{"formula": "wurtzite AlN doped with 33.3% Lu on the cation sites", "case": "(0001) layer under equibiaxial strain of -1%, one Al₃₂Lu₁₆N₄₈ special quasi-random cell, domain-wall-free polarity inversion through the h-BN-like layered structure", "xc": "DFT (r2SCAN)", "remark": "not checked against measurements", "ferroelectric switching barrier [meV per formula unit]": 389.3, "end-point energy difference of the switching path (final minus initial) at fixed dopant arrangement [meV per formula unit]": 2.3, "spontaneous polarization Ps (half the switched charge along c) [μC/cm²]": 115.1}
{"formula": "wurtzite AlN doped with 16.7% La on the cation sites", "case": "(0001) layer under equibiaxial strain of +2%, one Al₄₀La₈N₄₈ special quasi-random cell, domain-wall-free polarity inversion through the h-BN-like layered structure", "xc": "r2SCAN+rVV10", "remark": "not checked against measurements", "ferroelectric switching barrier [meV per formula unit]": 350.7, "end-point energy difference of the switching path (final minus initial) at fixed dopant arrangement [meV per formula unit]": 9.9, "spontaneous polarization Ps (half the switched charge along c) [μC/cm²]": 113.9}
{"formula": "Y-doped polar orthorhombic HfO₂ (Pca2₁) with Y on 6.25% of cation sites and charge-compensating vacancies on 1.56% of O sites", "case": "stress-free boundary conditions, one quasirandom Hf₃₀Y₂O₆₃ simulation cell, whole-cell polarization switching that swaps polar and spacer layers", "xc": "DFT (PBEsol)", "remark": "not checked against measurements; another path to the same state is lower", "ferroelectric switching barrier [meV per formula unit]": 92.6}
{"formula": "wurtzite ZnO doped with 4.17% Sr on the cation sites", "case": "fully relaxed, one Zn₄₆Sr₂O₄₈ SQS, lowest unconstrained polarization switching pathway found for 48 f.u.", "xc": "r2SCAN+rVV10", "remark": "not checked against measurements", "ferroelectric switching barrier [meV per formula unit]": 59.2}
{"formula": "ZrO₂:Ge (Pca2₁, Ge on 6.25% of cation sites)", "case": "(001) film, -2% biaxial strain, Zr₃₀Ge₂O₆₄ SQS cell, homogeneous polarization switching via the tetragonal phase", "xc": "r2SCAN+rVV10", "remark": "not checked against measurements", "ferroelectric switching barrier [meV per formula unit]": 27.5, "end-point energy difference of the switching path (final minus initial) at fixed dopant arrangement [meV per formula unit]": 10.3, "spontaneous polarization Ps (half the switched charge along c) [μC/cm²]": 51.7}
{"formula": "polar orthorhombic (Pca21) ZrO2 with Y on 6.25% of the cation sites and compensating vacancies on 1.56% of the O sites", "case": "(111) film at +2% biaxial strain, one quasi-random Zr30Y2O63 cell, uniform polarization reversal with oxygen crossing the cation planes, through Pbcm", "xc": "r2SCAN+rVV10", "remark": "not checked against measurements", "ferroelectric switching barrier [meV per formula unit]": 148.7, "end-point energy difference of the switching path (final minus initial) at fixed dopant arrangement [meV per formula unit]": -2.3, "spontaneous polarization Ps (half the switched charge along c) [μC/cm²]": 70.7, "out-of-plane spontaneous polarisation [μC/cm²]": 40.2}
{"formula": "wurtzite GaN with Mg on 25% of the cation sites and Si on 25% of the cation sites", "case": "stress-free, one quasi-random Ga24Mg12Si12N48 cell, lowest unconstrained path found for polarization reversal in 48 formula units", "xc": "DFT (r2SCAN)", "remark": "not checked against measurements", "ferroelectric switching barrier [meV per formula unit]": 105.3}
{"formula": "polar orthorhombic (Pca21) ZrO2 with Ge on 3.12% of the cation sites and uncompensated vacancies on 1.56% of the O sites", "case": "stress-free, one quasi-random Zr31GeO63 cell, uniform polarization reversal with the polar and spacer layers swapping roles", "xc": "HSE06 on r2SCAN+rVV10 geometries", "remark": "not checked against measurements; the band's highest image may be no saddle", "ferroelectric switching barrier [meV per formula unit]": 43.3}
{"formula": "Sc-doped polar orthorhombic Hf₀.₅Zr₀.₅O₂ (Pca2₁) with Sc on 6.25% of cation sites and charge-compensating vacancies on 1.56% of O sites", "case": "(001) film, in-plane biaxial strain 0%, a single quasi-random Hf₁₅Zr₁₅Sc₂O₆₃ configuration, best (lowest) unconstrained path found for reversing P in 32 f.u.", "xc": "DFT (r2SCAN)", "remark": "not checked against measurements; the path passes a structure below both polar states", "ferroelectric switching barrier [meV per formula unit]": 32.5}
{"formula": "polar orthorhombic (Pca21) HfO2 with Y on 12.5% of the cation sites and Nb on 12.5% of the cation sites", "case": "stress-free, one quasi-random Hf24Y4Nb4O64 cell, lowest unconstrained path found for polarization reversal in 32 formula units", "xc": "DFT-LDA", "remark": "not checked against measurements", "ferroelectric switching barrier [meV per formula unit]": 36.1}
{"formula": "Cd-doped polar orthorhombic HfO₂ (Pca2₁) with Cd on 3.12% of cation sites and charge-compensating vacancies on 1.56% of O sites", "case": "zero pressure, single Hf₃₁CdO₆₃ SQS realization, uniform (no nucleation or domain walls) switching through the tetragonal phase", "xc": "DFT-LDA", "remark": "not checked against measurements", "ferroelectric switching barrier [meV per formula unit]": 61.5, "end-point energy difference of the switching path (final minus initial) at fixed dopant arrangement [meV per formula unit]": 11.6, "spontaneous polarization Ps (half the switched charge along c) [μC/cm²]": 52.6}
{"formula": "polar o-Hf₀.₅Zr₀.₅O₂ co-doped on the cation sublattice with Gd (6.25%) and Ta (6.25%)", "case": "stress-free boundary conditions, one quasirandom Hf₁₄Zr₁₄Gd₂Ta₂O₆₄ simulation cell, whole-cell polarization switching that swaps polar and spacer layers", "xc": "HSE06 on r2SCAN+rVV10 geometries", "remark": "not checked against measurements; may be too low, as this method's own top may lie elsewhere; another path to the same state is lower", "ferroelectric switching barrier [meV per formula unit]": 35.6}
{"formula": "polar orthorhombic (Pca21) ZrO2 with Dy on 6.25% of the cation sites and compensating vacancies on 1.56% of the O sites", "case": "stress-free, one quasi-random Zr30Dy2O63 cell, uniform polarization reversal through the tetragonal structure", "xc": "r2SCAN+rVV10", "remark": "not checked against measurements", "ferroelectric switching barrier [meV per formula unit]": 31.6, "end-point energy difference of the switching path (final minus initial) at fixed dopant arrangement [meV per formula unit]": 15.6, "spontaneous polarization Ps (half the switched charge along c) [μC/cm²]": 48.0}
{"formula": "wurtzite GaN with Sc on 41.7% of the cation sites", "case": "(0001) film at -3% biaxial strain, one quasi-random Ga28Sc20N48 cell, uniform polarization reversal through the layered hexagonal structure", "xc": "DFT (PBEsol)", "remark": "not checked against measurements", "ferroelectric switching barrier [meV per formula unit]": 441.7, "end-point energy difference of the switching path (final minus initial) at fixed dopant arrangement [meV per formula unit]": -1.2}
{"formula": "O-deficient orthorhombic Pca2_1 HfO₂ with uncompensated vacancies on 1.56% of the O sites", "case": "(001) film at -2% biaxial strain, Hf32O63 cell, uniform polarization reversal with oxygen crossing the cation planes, through Pbcm", "xc": "HSE06 on r2SCAN+rVV10 geometries", "remark": "not checked against measurements", "ferroelectric switching barrier [meV per formula unit]": 159.6}
{"formula": "Ba-doped polar orthorhombic HfO₂ (Pca2₁) with Ba on 6.25% of cation sites and charge-compensating vacancies on 3.12% of O sites", "case": "zero stress, one Hf₃₀Ba₂O₆₂ SQS supercell, coherent switching, oxygen moving across the cation planes, Pbcm pathway", "xc": "HSE06 on r2SCAN+rVV10 geometries", "remark": "not checked against measurements", "ferroelectric switching barrier [meV per formula unit]": 159.7}
{"formula": "wurtzite Al0.67Sc0.33N with In on 2.08% of the cation sites", "case": "stress-free, one quasi-random Al31Sc16InN48 cell, uniform polarization reversal through the layered hexagonal structure", "xc": "r2SCAN+rVV10", "remark": "not checked against measurements", "ferroelectric switching barrier [meV per formula unit]": 85.8, "end-point energy difference of the switching path (final minus initial) at fixed dopant arrangement [meV per formula unit]": 5.4, "spontaneous polarization Ps (half the switched charge along c) [μC/cm²]": 110.7}
{"formula": "Mg and Zr co-doped wurtzite GaN (8.33% and 8.33% of cation sites, respectively)", "case": "σ = 0, Ga₄₀Mg₄Zr₄N₄₈ SQS (one configuration), homogeneous P reversal, wurtzite → h-BN-like → inverted wurtzite", "xc": "DFT-LDA", "remark": "not checked against measurements", "ferroelectric switching barrier [meV per formula unit]": 330.6, "end-point energy difference of the switching path (final minus initial) at fixed dopant arrangement [meV per formula unit]": 3.0, "spontaneous polarization Ps (half the switched charge along c) [μC/cm²]": 128.0}
{"formula": "HfO₂:Al (Pca2₁, Al on 6.25% of cation sites, 1.56% of O sites vacant for charge balance), dopants filling adjacent (010) cation planes in turn", "case": "shift-across path via Pbcm (O crosses the cation planes), homogeneous reversal, Hf₃₀Al₂O₆₃ cell, zero stress", "xc": "r2SCAN+rVV10", "remark": "not checked against measurements", "ferroelectric switching barrier [meV per formula unit]": 175.1, "end-point energy difference of the switching path (final minus initial) at fixed dopant arrangement [meV per formula unit]": 0.0, "spontaneous polarization Ps (half the switched charge along c) [μC/cm²]": 74.4}
{"formula": "wurtzite Al₀.₆₇Sc₀.₃₃N doped with 2.08% Y on the cation sites", "case": "fully relaxed, one Al₃₁Sc₁₆YN₄₈ SQS, lowest unconstrained polarization switching pathway found for 48 f.u.", "xc": "HSE06 on r2SCAN+rVV10 geometries", "remark": "not checked against measurements", "ferroelectric switching barrier [meV per formula unit]": 59.6}
{"formula": "Mg and Hf co-doped wurtzite GaN (25% and 25% of cation sites, respectively)", "case": "fully relaxed, one Ga₂₄Mg₁₂Hf₁₂N₄₈ SQS, lowest unconstrained polarization switching pathway found for 48 f.u.", "xc": "HSE06 on r2SCAN+rVV10 geometries", "remark": "not checked against measurements", "ferroelectric switching barrier [meV per formula unit]": 66.5}
{"formula": "polar orthorhombic (Pca21) ZrO2 with Y on 12.5% of the cation sites and Ta on 12.5% of the cation sites", "case": "stress-free, one quasi-random Zr24Y4Ta4O64 cell, uniform polarization reversal with oxygen crossing the cation planes, through Pbcm", "xc": "HSE06 on r2SCAN+rVV10 geometries", "remark": "not checked against measurements", "ferroelectric switching barrier [meV per formula unit]": 155.0}
{"formula": "Ba-doped polar orthorhombic ZrO₂ (Pca2₁) with Ba on 3.12% of cation sites and charge-compensating vacancies on 1.56% of O sites", "case": "(001) film, in-plane biaxial strain -3%, a single quasi-random Zr₃₁BaO₆₃ configuration, best (lowest) unconstrained path found for reversing P in 32 f.u.", "xc": "r2SCAN+rVV10", "remark": "not checked against measurements; the path passes a structure below both polar states", "ferroelectric switching barrier [meV per formula unit]": 21.2}
{"formula": "polar o-ZrO₂ co-doped on the cation sublattice with In (6.25%) and Nb (6.25%)", "case": "fully relaxed, one Zr₂₈In₂Nb₂O₆₄ SQS, lowest unconstrained polarization switching pathway found for 32 f.u.", "xc": "r2SCAN+rVV10", "remark": "not checked against measurements; its saddle is one of uniform reversal", "ferroelectric switching barrier [meV per formula unit]": 36.1}
{"formula": "wurtzite ZnO doped with 16.7% Mg on the cation sites", "case": "σ = 0, Zn₄₀Mg₈O₄₈ SQS (one configuration), homogeneous P reversal, wurtzite → h-BN-like → inverted wurtzite", "xc": "DFT-LDA", "remark": "not checked against measurements", "ferroelectric switching barrier [meV per formula unit]": 88.7, "end-point energy difference of the switching path (final minus initial) at fixed dopant arrangement [meV per formula unit]": -0.1}
{"formula": "Hf₀.₅Zr₀.₅O₂:Te (Pca2₁, Te on 12.5% of cation sites)", "case": "stress-free boundary conditions, one quasirandom Hf₁₄Zr₁₄Te₄O₆₄ simulation cell, whole-cell polarization switching that swaps polar and spacer layers", "xc": "HSE06 on r2SCAN+rVV10 geometries", "remark": "not checked against measurements; may be too low, as this method's own top may lie elsewhere; another path to the same state is lower", "ferroelectric switching barrier [meV per formula unit]": 55.6}
{"formula": "Al-doped polar orthorhombic Hf₀.₅Zr₀.₅O₂ (Pca2₁) with Al on 6.25% of cation sites and charge-compensating vacancies on 1.56% of O sites", "case": "(111) film, in-plane biaxial strain -1%, a single quasi-random Hf₁₅Zr₁₅Al₂O₆₃ configuration, best (lowest) unconstrained path found for reversing P in 32 f.u.", "xc": "DFT (r2SCAN)", "remark": "not checked against measurements", "ferroelectric switching barrier [meV per formula unit]": 18.3}
{"formula": "wurtzite Ga₀.₇₅Sc₀.₂₅N doped with 12.5% Gd on the cation sites", "case": "fully relaxed, one Ga₃₀Sc₁₂Gd₆N₄₈ SQS, lowest unconstrained polarization switching pathway found for 48 f.u.", "xc": "DFT (PBEsol)", "remark": "not checked against measurements", "ferroelectric switching barrier [meV per formula unit]": 63.7}
{"formula": "Mg and Ta co-doped wurtzite AlN (25% and 12.5% of cation sites, respectively)", "case": "(0001) film, in-plane biaxial strain 0%, a single quasi-random Al₃₀Mg₁₂Ta₆N₄₈ configuration, best (lowest) unconstrained path found for reversing P in 48 f.u.", "xc": "HSE06 on r2SCAN+rVV10 geometries", "remark": "not checked against measurements", "ferroelectric switching barrier [meV per formula unit]": 59.0}
{"formula": "Mn-doped polar orthorhombic Hf₀.₅Zr₀.₅O₂ (Pca2₁) with Mn on 3.12% of cation sites and charge-compensating vacancies on 1.56% of O sites", "case": "fully relaxed, one Zr₁₆Hf₁₅MnO₆₃ SQS, lowest unconstrained polarization switching pathway found for 32 f.u.", "xc": "r2SCAN+rVV10", "remark": "not checked against measurements", "ferroelectric switching barrier [meV per formula unit]": 47.0}
{"formula": "wurtzite AlN with Be on 4.17% of the cation sites and O on 4.17% of the anion sites", "case": "stress-free, one quasi-random Al46Be2N46O2 cell, lowest unconstrained path found for polarization reversal in 48 formula units", "xc": "DFT (r2SCAN)", "remark": "not checked against measurements", "ferroelectric switching barrier [meV per formula unit]": 88.2}
{"formula": "polar o-HfO₂ co-doped on the cation sublattice with La (12.5%) and Ta (12.5%)", "case": "zero stress, one Hf₂₄La₄Ta₄O₆₄ SQS supercell, coherent switching, oxygen moving across the cation planes, Pbcm pathway", "xc": "r2SCAN+rVV10", "remark": "not checked against measurements; the polar phase is strongly distorted", "ferroelectric switching barrier [meV per formula unit]": 136.5, "end-point energy difference of the switching path (final minus initial) at fixed dopant arrangement [meV per formula unit]": 2.1, "spontaneous polarization Ps (half the switched charge along c) [μC/cm²]": 77.2}